First-principles data

| Formula | System | Theory | Remark | Change in adsorption energy relative to the clean surface (positive = weaker binding) [eV] |
|---|---|---|---|---|
| HCO adsorbed on Ru(0001) precovered with 1.3 dmbd per nm² | 1.59 nm² cell, dmbd: 2,3-dimethylbutadiene | optB88-vdW//rev-vdW-DF2 | the same calculation in rev-vdW-DF2 missed its lab check on clean surfaces; an adsorbed state may be short-lived; the clean surface's cell may differ in width | -0.01 |